formula, case, theory, remark, result
Bernal-stacked bilayer BN in the parallel Ab Bc configuration, "P = 4 GPa along the layer normal, ABC notation starting at the bottom, uppercase for anion sites", rev-vdW-DF2, not checked against measurements, valence band maximum with respect to the top-surface vacuum level -5.840 eV; E_CBM − E_vac (top side) -1.485 eV
AbA-BcB-CbC-stacked 3-layer MoSe2, "sites labeled bottom to top, uppercase for anions and lowercase for cations", rev-vdW-DF2 with spin-orbit coupling, not checked against measurements, E_v(Γ) vs. top-surface vacuum level -5.269 eV; layer-projected weight of the valence band maximum (VBM) on layer 1 from the bottom 18 %; layer-projected weight of the valence band maximum (VBM) on layer 2 from the bottom 60 %; layer-projected weight of the valence band maximum (VBM) on layer 3 from the bottom 21 %; CBM at 0.56 of Γ→K vs. vacuum (top surface) -4.279 eV; fraction of the CBM state localized on layer 1 from the bottom 32 %
bilayer HfSe2 stacked AbC AcB with one layer rotated in plane by 180°, "biaxial strain ε = +2%, site order: bottom to top, uppercase = anion", DFT-LDA, not checked against measurements, valence band maximum with respect to the top-surface vacuum level -5.672 eV; E_CBM − E_vac (top side) -5.222 eV
4-layer WSe2 with AbA CaC AcA CaC stacking, "sites labeled bottom to top, uppercase for anions and lowercase for cations", optB86b-vdW, not checked against measurements, valence band maximum with respect to the top-surface vacuum level -5.065 eV; E_CBM − E_vac (top side) -3.967 eV
0°-aligned SnS2-on-GaS heterobilayer with AbbA-BcA stacking order, "bottom-up stacking notation, uppercase anions, strained into a commensurate 1×1 cell", DFT-LDA, not checked against measurements, valence band maximum with respect to the top-surface vacuum level -6.292 eV; E_CBM − E_vac (top side) -5.339 eV
4-monolayer WS2 film in the AbA/BcB/CaC/AbA configuration, "sites labeled bottom to top, uppercase for anions and lowercase for cations", optB86b-vdW, not checked against measurements, valence band maximum with respect to the top-surface vacuum level -5.424 eV; E_CBM − E_vac (top side) -4.286 eV
MoSe2 (bottom)/MoSSe (top) bilayer with stacking sequence AbA BcB and Se-Mo-S planes in ascending order, "bottom-up stacking notation, uppercase anions, strained into a commensurate 1×1 cell", r²SCAN+rVV10, not checked against measurements, "E_v(Γ) vs. top-surface vacuum level -6.040 eV; layer-projected weight of the valence band maximum (VBM) on layer 1 from the bottom 19 %; layer-projected weight of the valence band maximum (VBM) on layer 2 from the bottom 81 %; E_C(K) − E_vac,top -4.727 eV; fraction of the CBM state localized on layer 1 from the bottom 0.00 %; fraction of the CBM state localized on layer 2 from the bottom 100 %"
an 8-layer stack of MoS2 in AbA BcB CaC AbA BcB CaC AbA BcB stacking, "sites lettered from the bottom, anions in capitals", HSE06 on r²SCAN+rVV10 geometries, not checked against measurements, E_v(Γ) vs. top-surface vacuum level -5.828 eV; layer-projected weight of the valence band maximum (VBM) on layer 1 from the bottom 0.00 %; layer-projected weight of the valence band maximum (VBM) on layer 2 from the bottom 0.00 %; layer-projected weight of the valence band maximum (VBM) on layer 3 from the bottom 0.00 %; layer-projected weight of the valence band maximum (VBM) on layer 4 from the bottom 2 %; layer-projected weight of the valence band maximum (VBM) on layer 5 from the bottom 12 %